First-principles data

[r2SCAN+rVV10 shifted to the HSE06 gap] Cs4RbNaAs2 [P-6m2]: calculated onset energy in excess of the band gap Eg = 0.62 eV, photon energy at which the direct absorption coefficient reaches 10 μm⁻¹ = 1.35 eV, direct optical absorption coefficient α at λ = 589 nm = 47 per μm, η_max of an ideal 0.5 μm thick solar cell (direct transitions only) = 7.4 %
[r2SCAN shifted to the HSE06 gap] La2MnZnAs2O2 [P-4m2, tetragonal]: calculated onset energy in excess of the band gap Eg = 0.13 eV, photon energy at which the direct absorption coefficient reaches 10 μm⁻¹ = 2.45 eV, direct optical absorption coefficient α at λ = 589 nm = 1.4 per μm, η_max of an ideal 0.5 μm thick solar cell (direct transitions only) = 18.4 %
[r2SCAN+rVV10 shifted to the HSE06 gap] Cm2TeS2 [P-3m1, trigonal]: calculated onset energy in excess of the band gap Eg = 0.31 eV, photon energy at which the direct absorption coefficient reaches 10 μm⁻¹ = 2.98 eV, direct optical absorption coefficient α at λ = 589 nm = 0.00 per μm, η_max of an ideal 0.5 μm thick solar cell (direct transitions only) = 8.4 %
[r2SCAN shifted to the HSE06 gap with spin–orbit coupling] C8H20AgBiI5N [P-1, triclinic]: calculated onset energy in excess of the band gap Eg = 0.01 eV, photon energy at which the direct absorption coefficient reaches 10 μm⁻¹ = 2.59 eV, direct optical absorption coefficient α at λ = 589 nm = 0.00 per μm, η_max of an ideal 0.5 μm thick solar cell (direct transitions only) = 11.7 %
[r2SCAN shifted to the HSE06 gap] Li4IrO5 [I4/m, tetragonal]: calculated onset energy in excess of the band gap Eg = 0.00 eV, photon energy at which the direct absorption coefficient reaches 10 μm⁻¹ = 1.96 eV, direct optical absorption coefficient α at λ = 589 nm = 32 per μm, η_max of an ideal 0.5 μm thick solar cell (direct transitions only) = 25.1 %
[r2SCAN+U shifted to the HSE06 gap] Fe2TiO4 [P21]: calculated onset energy in excess of the band gap Eg = 0.03 eV, photon energy at which the direct absorption coefficient reaches 10 μm⁻¹ = 2.88 eV, direct optical absorption coefficient α at λ = 589 nm = 0.00 per μm, η_max of an ideal 0.5 μm thick solar cell (direct transitions only) = 15.8 %
[r2SCAN shifted to the HSE06 gap] Cu4(PO4)3 [P-1, triclinic]: calculated onset energy in excess of the band gap Eg = 0.00 eV, photon energy at which the direct absorption coefficient reaches 10 μm⁻¹ = 1.62 eV, direct optical absorption coefficient α at λ = 589 nm = 17 per μm, η_max of an ideal 0.5 μm thick solar cell (direct transitions only) = 31.5 %
[r2SCAN+rVV10 shifted to the HSE06 gap] Ba3GeS5 [I4/mcm, tetragonal]: calculated onset energy in excess of the band gap Eg = 0.67 eV, photon energy at which the direct absorption coefficient reaches 10 μm⁻¹ = 3.83 eV, direct optical absorption coefficient α at λ = 589 nm = 0.00 per μm, η_max of an ideal 0.5 μm thick solar cell (direct transitions only) = 2.0 %
[r2SCAN+rVV10 shifted to the HSE06 gap] CuIn4AlSe8 [P-42m, tetragonal]: calculated onset energy in excess of the band gap Eg = 0.04 eV, photon energy at which the direct absorption coefficient reaches 10 μm⁻¹ = 2.55 eV, direct optical absorption coefficient α at λ = 589 nm = 5.4 per μm, η_max of an ideal 0.5 μm thick solar cell (direct transitions only) = 31.1 %
[r2SCAN+rVV10 shifted to the HSE06 gap] Tl6O2Se [P31m]: calculated onset energy in excess of the band gap Eg = 0.59 eV, photon energy at which the direct absorption coefficient reaches 10 μm⁻¹ = 1.74 eV, direct optical absorption coefficient α at λ = 589 nm = 28 per μm, η_max of an ideal 0.5 μm thick solar cell (direct transitions only) = 16.3 %
[r2SCAN+rVV10 shifted to the HSE06 gap] Ba2AsBr [R-3m]: calculated onset energy in excess of the band gap Eg = 0.01 eV, photon energy at which the direct absorption coefficient reaches 10 μm⁻¹ = 2.47 eV, direct optical absorption coefficient α at λ = 589 nm = 7.1 per μm, η_max of an ideal 0.5 μm thick solar cell (direct transitions only) = 26.8 %
[r2SCAN+rVV10 shifted to the HSE06 gap] MgCd4Te5 [I-4m2, tetragonal]: calculated onset energy in excess of the band gap Eg = 0.04 eV, photon energy at which the direct absorption coefficient reaches 10 μm⁻¹ = 3.04 eV, direct optical absorption coefficient α at λ = 589 nm = 3.1 per μm, η_max of an ideal 0.5 μm thick solar cell (direct transitions only) = 24.2 %